Simulation summary

| Compound | Symmetry | Functional | r2SCAN high-frequency relative permittivity |
|---|---|---|---|
| La2 O6 W1 | #68 | r2SCAN | 4.07 |